Calculated properties

(100)-oriented Al2NP surface [P-4m2, #115], 5.3 Å film / r2SCAN / calculated Eg: 0.53 eV
Zn6TeS2Se3 [C2, #5] / PBE0@PBE / calculated Eg: 3.10 eV
Mg3Hg2S2Te3 [Cm, #8] / HSE03 / calculated Eg: 0.18 eV
Cd4S2TeSe [Pm, #6] / PBEsol / calculated Eg: 0.15 eV
Al4As3PO16 [I-4] / HSE06@PBE / calculated Eg: 6.42 eV
Y4S5O [P21212] / LDA / calculated Eg: 2.12 eV
strontianite (SrCO3) [Pnma, #62] / r2SCAN / calculated Eg: 5.03 eV
InAlTe3 [R-3] / PBE+D3(BJ) / calculated Eg: 0.00 eV